First-principles data

Compound  Theory  Remark  log10 of the high-pressure-limit rate constant (cm³ molecule⁻¹ s⁻¹) for the triplet pathway at 100 °C  log10 of the high-pressure-limit rate constant (cm³ molecule⁻¹ s⁻¹) for the triplet pathway at 200 °C  log10 of the high-pressure-limit rate constant (cm³ molecule⁻¹ s⁻¹) for the triplet pathway at 300 °C  log10 of the high-pressure-limit rate constant (cm³ molecule⁻¹ s⁻¹) for the triplet pathway at 400 °C
the gas-phase protolysis Co(CH2CHCH2)(CO)3 + CH3CH(CH3)OH → Co(CH3CH(CH3)O)(CO)3 + CH3CHCH2  transition-state theory with Eckart tunneling on PBE0-D3(BJ)//ωB97X-D3(BJ)  the same calculation in ωB97M-V missed its lab check on rates; needs a change of spin, so may be far slower; another path, which needs no crossing of spins, may set the rate  -27.3  -24.5  -22.6  -21.3